formula, case, functional, remark, electronic free energy relative to AbC AcB stacking with 3×10¹³ electrons per cm² [meV per unit cell]
intermediate structure of antiparallel bilayer PtS2 halfway between its AbC-AcB and AbC-BaC states, "stacking read from the bottom up, capitals denote anions, electrostatically doped in a symmetric double-gate geometry, carrier temperature 300 K, ions clamped", rev-vdW-DF2 with spin-orbit coupling, not checked against measurements, 23.83
intermediate structure of antiparallel bilayer SnSe2 halfway between its AbC-AcB and AbC-BaC states, "stacking read from the bottom up, capitals denote anions, electrostatically doped in a symmetric double-gate geometry, carrier temperature 300 K, ions clamped", rev-vdW-DF2, not checked against measurements, 21.69